DFT results

- ordered Sn₀.₃₇₅Ge₀.₆₂₅ [No. 156], In_{Sn} defect (site 1 of 3), 1-in-12 replacement: PET-OMAD-S+D3(BJ) (machine-learned potential) substitution energy 0.45 eV